formula & symmetry & system & method & remark & donor level (+/0) above E$_v$ [eV] & donor level (+/0) below E$_c$ [eV] \\
\hline
Ru2Si3 & Pbcn & Sb on Si's site, site 8d at 0.13 0.4 0.4 & r²SCAN with HSE06 band edges & further charges may be stable & 1.09 & 0.01 \\